hybrid DFT (HSE06) run on rhombohedral Al2As5B2In (R3m, No. 160), [11-20], [0001] shear strain component = +2.25% finished: computed smallest direct gap = 0.153 eV
LAK run on NiSnF6 (R-3), -3% uniaxial strain along [0001], other dimensions held finished: net moment = 0.25 μB per atom
BEEF-vdW run on Zr2Au3In2 (R-3m) finished: computed band gap = 0.00 eV
DFT (r2SCAN) run on trigonal Mo4NbW (P-3m1, No. 164) finished: density = 11.41 g/cm³, mean distance to the nearest neighbour = 2.737 Å, lattice constant a = 4.492 Å, lattice constant c = 5.499 Å, mean distance from the W site to its 8 nearest neighbours = 2.751 Å
MACE-MPA-0+D3(BJ) (machine-learned potential) run on InNbS4 (P2/c) finished: elastic Debye temperature = 304.8 K
GW (G0W0@r2SCAN) run on CsKRb2Mg4P4 (I4mm) finished: computed smallest direct gap = 2.733 eV
DFT (LDA) run on tetragonal InKS2 (I-4m2, No. 119) finished: energy of formation = -1.10 eV per atom
PET-OMat-S (machine-learned potential) run on Hg3MgSSe3 (Pm) finished: energy of formation = -0.45 eV per atom
DFT (LDA) run on Y2Ir2Cd (Immm) finished: volume = 20.2 Å³ per atom
MS-PBEl run on hexagonal AsCa2Cu2Sb (P-6m2, No. 187) finished: volume = 22.1 Å³ per atom
r2SCAN+rVV10 run on CdNbNi2 (P4/mmm), on the lattice of CdNbPt2 finished: density of states within about 0.2 eV of the Fermi level = 0.755 states/eV per atom
hybrid DFT (HSE06) run on orthorhombic Al4AsPSb2 (Amm2, No. 38) finished: volume = 25.3 Å³ per atom
EAM (force field) run on monoclinic AgAuNi2 (P2/m, No. 10) finished: shear modulus (Hill average) = 37.13 GPa, Young's modulus (Hill average) = 102.4 GPa, Poisson's ratio (Hill average) = 0.379, longitudinal speed of sound in a polycrystal = 3.950 km/s, transverse speed of sound in a polycrystal = 1.745 km/s, elastic Debye temperature = 241.2 K
DFT (PBEsol) run on AuCd-type MoPt, under uniaxial strain of +1% in the [001] direction finished: density of states within about 0.2 eV of the Fermi level = 0.724 states/eV per atom, mean Fermi velocity = 3.764 10⁵ m/s, energy relative to the unstrained cell = 1.917 meV/atom, uniaxial stress, positive in tension = 4.232 GPa
DFT (LDA) run on orthorhombic B3CHf2 (Imm2, No. 44) finished: density of states within about 0.2 eV of the Fermi level = 0.272 states/eV per atom
DFT (r2SCAN) run on Ta2Ru (P4/mmm) finished: resistivity times mean free path, ρλ (along c) = 25.34 10⁻¹⁶ Ω m²